{"formula": "Mo_5 cluster on the clean m-WO3(001) surface", "case": "lowest heaped or upright form", "xc": "r2SCAN+rVV10", "r_min(Mo-Mo) within the cluster [Å]": 2.24, "shortest distance to a surface O atom [Å]": 1.95, "net atomic charge summed over the cluster, Bader method [e]": 3.18, "net spin magnetisation of the cluster by Hirshfeld partitioning [Bohr magnetons]": 1.9, "cluster–support adhesion energy, E_adh (gas-phase cluster fixed in the adsorbed geometry as reference, positive for binding) [eV]": 11.12}